{"formula": "Au3Sn", "sg": "Pmmn", "xc": "r²SCAN", "electronic density of states near the Fermi level (within about 0.2 eV) [states/eV per atom]": 0.235}